Simulation summary

## Ca2BiS(11-20) surface [R-3m], film thickness 6.0 Å
PET-OMat-S (machine-learned potential) results
E_surf: 0.6 J m-2

## Y3ScAg2 [P4/mmm], (101) surface, 17.0 Å film
r²SCAN results
E_surf: 1.2 J m-2

## Co4Pd2Ni(11-20) surface [R3m], film thickness 3.9 Å
MACE-MPA-0 (machine-learned potential) results
E_surf: 2.0 J m-2

## MgIn8 [I4/mmm], (001) surface, 9.8 Å film
HSE results
remark: doubtful
E_surf: 0.3 J m-2

## Ir6Al2B(111) surface [Fm-3m], film thickness 4.5 Å
r²SCAN results
E_surf: 2.4 J m-2

## A15 molybdenum(001) surface, film thickness 3.1 Å
MS0 results
remark: doubtful: it includes the strain energy of another functional's geometry
E_surf: 3.1 J m-2
experimental value: Mo (bcc, Im-3m): mean surface energy 2.2 J/m²

## Sc3AuO6(100) surface [P-1], film thickness 9.6 Å
MACE-MPA-0 (machine-learned potential) results
E_surf: 1.3 J m-2

## V2W7(10-10) surface [P-3m1], film thickness 15.2 Å
HSE results
remark: doubtful: it includes the strain energy of another functional's geometry
E_surf: 3.8 J m-2

## PbSnS2 [C2/m], (010) surface, 4.1 Å film
r²SCAN results
E_surf: 0.1 J m-2

## Mg3Au2In(110) surface [Pmc21], film thickness 4.0 Å
TM results
remark: doubtful: it includes the strain energy of another functional's geometry
E_surf: 1.0 J m-2

## EuHg3(0001) surface [P63/mmc], film thickness 10.1 Å
PET-OMat-S (machine-learned potential) results
remark: not the ground state
E_surf: 0.4 J m-2

## Cd5ZnO6 [C2/m], (010) surface, 4.9 Å film
GGA-PBEsol results
E_surf: 1.3 J m-2